Q: What does ωB97M-V//ωB97X-D3(BJ) give for the gas-phase dissociative electron attachment e⁻ + YCl3(SMe2) → YCl2(SMe2) + Cl⁻ (remark: not checked against measurements)?
A: The thermodynamic threshold energy at 0 K is 2.20 eV.